Crystal & Symmetry & Theory & Volume [Å3/atom] \\
\hline
monoclinic Hf2Ta2C3 & C2/m & PBEsol & 13.0 \\